reduced-density amorphous InGaZnO₄ (ρ = 5.24 g cm⁻³), Ga atom (bonded to 4 O; 3.94 Å from the defect) at an O vacancy holding two H (charge 0; as two H on metals; the missing O was bonded to 2 Ga and 1 Zn; nearest metals Ga at 1.7 Å, Ga at 1.9 Å, Zn at 3.4 Å, In at 3.9 Å and Ga at 4.1 Å) | LAK on r2SCAN geometries (remark: such values missed their lab check; a learned potential made the glass) | quadrupole coupling C_Q of ⁷¹Ga: -13.6 MHz